First-principles data

| compound | space group | case | method | remark | result |
|---|---|---|---|---|---|
| triclinic InGa6Sb7 | P1 | In_Ga⁰ defect (site 1 of 6), 28 atoms per supercell | r²SCANh | - | calculated widest gap near the Fermi level 0.842 eV; calculated gap between filled and empty levels 0.842 eV |
| tetragonal Fr2WOCl5(100) surface | I4mm | t_film = 10.7 Å | r²SCAN+rVV10 | - | surface energy 0.20 J/m² |
| TlIO4 | I41/a | (001) surface, 12.6 Å film | OFR2 | doubtful: it includes the strain energy of another functional's geometry | surface energy 0.18 J/m² |
| Sr3LaMgIn3 | R3m | - | PBEsol | - | formation energy -0.37 eV per atom |
| tetragonal FrLiZnPo2 | I-4m2 | Bi_Po defect, 1 of 10 replaced | LDA | doubtful: it includes the strain energy of another functional's geometry | substitution energy 1.52 eV |
| hexagonal KScO2(11-20) surface | P63/mmc | t_film = 4.8 Å | HSE12 | - | ionization potential 4.44 eV |
| monoclinic Sc2Ta3C4(001) surface | C2/m | t_film = 20.6 Å | r2SCAN | - | work function 2.63 eV |
| hexagonal AuCu5 | P-62m | - | r2SCAN | - | density of states within about 0.2 eV of the Fermi level 0.302 states/eV per atom |
| ZrTi2Pd3GeSi2 | Cm | - | HSE06 | - | onset of strong absorption (10 per μm) 1.865 eV; reflectance at 589 nm 56.29 %; refractive index at 589 nm 6.330; extinction coefficient at 589 nm 2.048; refractive index at 193 nm 1.883; extinction coefficient at 193 nm 2.546 |
| tetragonal Mg4In4Sn(001) surface | I4/mmm | t_film = 8.8 Å | HSE06 | doubtful: it includes the strain energy of another functional's geometry | surface energy 0.60 J/m² |
| tetragonal Mn2B (dimanganese boride) | I4/mcm | vanadium-on-Mn substitution, 1 of 16 replaced | SOGGA | - | density of states within about 0.4 eV of the Fermi level 0.945 states/eV per atom |
| tetragonal RuPdGa2 | P4/mmm | - | r2SCAN | - | formation energy -0.52 eV per atom |